We ran SevenNet-l3i5 (machine-learned potential) on ZrTa2C [Cmmm] and found that its K0 is 145 GPa. We ran PET-MAD-S 1.6 (machine-learned potential) on Pd6Cu6InSn2 [C2/m, #12] and found that its K0 is 125 GPa. We ran DFT (r2SCAN) on TaPtGe [P2_1/m, #11] and found that its K0 is 195 GPa. We ran DFT (PBEsol) on Na2LiMoO3F3 [R3] and found that its K0 is 51 GPa. When Ti2In2N [R-3m, #166] is calculated with DFT (PBEsol), the K0 is 113 GPa. When Ti3TaIn2C2 [P3m1, #156] is calculated with DFT (PBEsol), the K0 is 152 GPa. When La2PdCuGe2 [P-6m2, #187] is calculated with PET-OMat-S (machine-learned potential), the K0 is 76 GPa. We ran DFT (PBEsol) on PtNi2Sn4 [R-3m] and found that its K0 is 118 GPa. When BaSr5N3H3 [P31m] is calculated with PET-OMAD-S (machine-learned potential), the K0 is 37 GPa. We ran MACE-MPA-0 (machine-learned potential) on Cd2HgO3 [R-3m, #166] and found that its K0 is 92 GPa. When BaSrIn4O8 [Pm] is calculated with SevenNet-0 (machine-learned potential), the K0 is 100 GPa. We ran DFT (PBEsol) on Zn8Se3Te5 [Cm, #8] and found that its K0 is 54 GPa. We ran rVV10 on Ca2HfThBr12 [Pmm2, #25] and found that its K0 is 27 GPa. We ran DFT (PBEsol) on Sc2AsPO8 [Amm2, #38] and found that its K0 is 88 GPa. We ran MACE-MPA-0 (machine-learned potential) on Cr4Ru8BeSn3 [Pm-3m, #221] (remark: not the ground state) and found that its K0 is 189 GPa. We ran DFT (PBEsol) on LaPt4 [I4/mmm, #139] and found that its K0 is 170 GPa. When ZrV2Mn [Immm, #71] is calculated with DFT (PBEsol), the K0 is 175 GPa. When SrCaZnN2 [I4mm, #107] is calculated with DFT (PBEsol), the K0 is 78 GPa. We ran PET-MAD-S 1.6 (machine-learned potential) on KC2N2I [C2/m] and found that its K0 is 14 GPa. When Sc2Pt2Ga3Al [Cm, #8] is calculated with SevenNet-0 (machine-learned potential), the K0 is 109 GPa. We ran SevenNet-0 (machine-learned potential) on NiRh3Ag2Cu6 [I4mm, #107] and found that its K0 is 158 GPa. We ran SevenNet-0 (machine-learned potential) on Hf5ZrVN7 [R3m] (remark: not the ground state) and found that its K0 is 267 GPa. We ran SevenNet-l3i5 (machine-learned potential) on Y3CuO6 [P-1, #2] and found that its K0 is 136 GPa. When Ba2SrIn2As4 [C2/m, #12] is calculated with DFT (PBEsol), the K0 is 41 GPa. We ran MEAM (force field) on Nb2Fe [I4/mcm] and found that its K0 is 171 GPa. We ran DFT (PBEsol) on MgCd3Se4 [P-43m, #215] and found that its K0 is 51 GPa. We ran MACE-MPA-0 (machine-learned potential) on D022 WNi3 and found that its K0 is 254 GPa. When Sc2Pt5Ge [Pbam, #55] is calculated with DFT (PBEsol), the K0 is 196 GPa. We ran DFT (PBEsol) on IrPt2Sn4 [R-3m, #166] and found that its K0 is 132 GPa. We ran MACE-MPA-0 (machine-learned potential) on Be4Sn4P4BiSb3 [P1] and found that its K0 is 58 GPa. We ran DFT (PBEsol) on Ca2Au3Al4Si2 [Cmmm, #65] and found that its K0 is 92 GPa. We ran PET-OMAD-S (machine-learned potential) on HfW3Mo4N8 [Pm] and found that its K0 is 332 GPa.